Simulation summary

Calculations on a (101) slab of Rh-Pt-Zn compound RhPt2Zn3 [P4/mmm] (11.4-Å-thick slab) with DFT (LDA) yield a N(E) within ~0.2 eV of EF of 0.379 states/eV per atom.
Calculations on a (100) slab of Zr-Ni-Cu compound Zr2NiCu [P21/m] (9.9-Å-thick slab) with hybrid DFT (HSE06) yield a N(E) within ~0.2 eV of EF of 0.651 states/eV per atom.
Calculations on the ordered SnAs0.8P0.2(100) surface [I4/mmm] (4.0-Å-thick slab) with hybrid DFT (HSE06) (remark: doubtful) yield a N(E) within ~0.2 eV of EF of 0.325 states/eV per atom.
With DFT (LDA), we obtain for the (010) surface of Y6NiBr10 [P-1] (8.1 Å film) a calculated E_gap of 0.64 eV.
Calculations on SrBa3N2FBr [Pm] with DFT-PBEsol yield a mean atomic volume of 24.1 Å3/atom.
With DFT (r2SCAN), we obtain for the (100) surface of BaTiNiAs2 [I-4m2] (10.0 Å film) a ⟨dNN⟩ of 2.595 Å, a distance between the top and bottom atomic planes of the slab of 8.303 Å and a minimum interatomic distance of 2.328 Å.
Calculations on ordered Ag2HgGeTe0.5S1.5Se2 [P1] with PET-OMat-S+D3(BJ) (machine-learned potential) yield a mean atomic volume of 25.3 Å3/atom.
Calculations on Ga2Al4AsP5 [P1] with MS2 yield a mean atomic volume of 21.0 Å3/atom.
With hybrid DFT (HSE06), we obtain for the (110) surface of RhNi4 [I4/m] (11.9 Å film) (remark: doubtful) a workfunction of 4.13 eV.
Calculations on ordered PdIn0.75Al0.25 [R3] with DFT (r2SCAN) yield a unit-cell edge length a of 7.347 Å and a length of lattice vector c of 8.754 Å.
With DFT-PBEsol, we obtain for the Mg-Ni-Al compound MgNi2Al [P4/mmm] (remark: without LO-TO splitting) a highest-frequency Γ mode without LO–TO splitting of 327 cm-1.
With hybrid DFT (HSE06), we obtain for the Li-Mg-Rh-Zn compound Li3MgRh4Zn4 [Cm] a N(E) within ~0.4 eV of EF of 0.268 states/eV per atom.
With r²SCAN+SOC, we obtain for the (110) surface of V2RhPd2 [I4/mmm] (5.7 Å film) a N(E) within ~0.2 eV of EF of 1.124 states/eV per atom.
With DFT (LDA), we obtain for CaNi3Sb2 (calcium nickel antimonide) [C2/m] a N(E) within ~0.4 eV of EF of 0.774 states/eV per atom.
Calculations on a (10-10) slab of RbKNaSb (rubidium potassium sodium antimonide) [P-3m1] (14.6-Å-thick slab) with MS1 (remark: doubtful: it includes the strain energy of another functional's geometry) yield a specific surface energy of 0.47 J/m^2.
With HSEsol, we obtain for a sheet of TaMoReS6 an electron affinity χ of 4.50 eV.
With vdW-DF-C09, we obtain for a sheet of Mg2MnCl6 (magnesium manganese chloride) [C2/m] (2 ML) an ionization energy of 6.31 eV.
Calculations on a (110) slab of Mg-Ir-Cu compound Mg4IrCu [P4/mmm] (9.1-Å-thick slab) with vdW-DF (remark: doubtful: it includes the strain energy of another functional's geometry) yield a specific surface energy of 1.24 J/m^2.
Calculations on Sr2LaLuF10 (strontium lanthanum lutetium fluoride) [C2] with AM05 (remark: doubtful: it includes the strain energy of another functional's geometry) yield an alloy formation enthalpy from the C2/c parent compounds SrLuF5 and SrLaF5 of 8.824 meV atom⁻¹.
Calculations on K substituting for Ba (8-fold site) in Ba3Sn2O7 [P2/m] (1 in 6) with r²SCAN+D3(BJ)-ATM yield a calculated widest gap in the density of states around EF of 2.430 eV and a calculated ε(lowest unoccupied) − ε(highest occupied) of 0.000 eV.
Calculations on a P atom occupying an O lattice site in BNbO4 [F-43m] (1-in-16 replacement) with optB86b-vdW (remark: doubtful: it includes the strain energy of another functional's geometry) yield a substitution energy E_sub of 5.64 eV.
Calculations on the Ti-Co-Al compound TiCo2Al2 [R3m] with DFT-PBEsol yield a softest optical mode frequency at q = 0 (negative if unstable) of 76.45 cm-1.
With DFT-PBEsol, we obtain for a (110) slab of Sr-Ni-In compound SrNiIn4 [Cmcm] (12.9-Å-thick slab) a specific surface energy of 0.88 J/m^2.
Calculations on the ordered In0.6Ga0.4Te(110) surface [I4/mmm] (12.1-Å-thick slab) with PET-OMAD-S (machine-learned potential) yield a specific surface energy of 0.17 J/m^2.